Simulation summary

We ran DFT (r2SCAN) on Zn2SnGeN4 (P-42m) and found that its formation enthalpy is -0.2 eV per atom.